First-principles data

At the PBEsol level, Cu3Ta2O8 (#2) (remark: not the ground state) shows an E_f of -1.75 eV per atom.